DFT results

[transition-state theory on r2SCAN+rVV10] methylated a-SiO2 slab modeling SiOCH, bearing 2.8 Si-CH3 groups and 1.4 OH groups per nm², BCl3 adsorbed, cell footprint 1.45 nm², gas pressure set to 10 Pa (remark: not checked against measurements; one patch of a glass that a learned potential made; the slab may have a lower form): log10 of the equilibrium fractional coverage by the intact molecule, ignoring reactions (250 °C) = -9.2
[r2SCAN+rVV10 on rescaled rev-vdW-DF2 geometries] single silicon solute atom on a substitutional site 4.6 Å below the (100) surface of tungsten (remark: the same calculation in rev-vdW-DF2 missed its lab check on pure metals): substitution energy (Si taken from solid Si, W returned to solid W) = 0.91 eV
[r2SCAN+rVV10] freestanding (111)-oriented cubic Fm-3m HfO2 thin film with a thickness of 5 cation layers, at +1.5% biaxial strain, bare, held to its symmetry (remark: not checked against measurements; keeps its phase only while its symmetry is held): spacing between cation layers 1 and 2 (counted from the surface, mean of both faces) = 2.814 Å, spacing between cation layers 2 and 3 (counted from the surface, mean of both faces) = 2.868 Å
[PBEsol at r2SCAN's lattice] corundum (Al2O3), O_i–O_i center, charge 0, C2 symmetry, local vibrational mode: the 3rd highest of 4 found about its light atoms, mostly of atoms other than the defect's O and O (remark: its lab check passed, but had no case like this; the structure may be metastable in r2SCAN): harmonic wavenumber = 902 cm-1
[transition-state theory on rev-vdW-DF2//r2SCAN+rVV10] clean (110) facet of Mo, reaction MoO2Cl2 → MoO2Cl* + Cl* at a full inhibitor layer of chlorotrimethylsilane (bound by SiMe3Cl → SiC3H9* + Cl*; 2.0 per nm²), cell footprint 1.54 nm², gas pressure set to 10 Pa (remark: not checked against measurements; an unconfirmed saddle; the inhibitors move aside, over an unknown barrier; the product can fall back, so it assumes a further step that takes 1 s; with estimated vibrations): log10 of the net rate per site in s⁻¹, ignoring competing reactions (250 °C) = 2.3, log10 of the net rate per site in s⁻¹, ignoring competing reactions (400 °C) = 1.8, log10 of the net rate per site in s⁻¹, ignoring competing reactions (550 °C) = 1.5
[CCSD(T)//ωB97X-D3(BJ)] gas-phase dissociative ionization e⁻ + PH2(NEt2) → PH(NEt2)⁺ + H + 2 e⁻ (remark: not checked against measurements): thermochemical threshold energy at 0 K = 9.54 eV
[optB88-vdW//rev-vdW-DF2] surface reaction Al(C2H5)(ads) + H(ads) → Al(ads) + C2H6(ads) on Al/Co-terminated CoAl(110) (remark: the same calculation in rev-vdW-DF2 missed its lab check): activation barrier from the separately adsorbed reactants = 1.92 eV
[rev-vdW-DF2] the reaction CHC* → CH* + C* on Co(0001) (remark: this method missed its lab check): activation barrier from the adsorbed reactant = 1.36 eV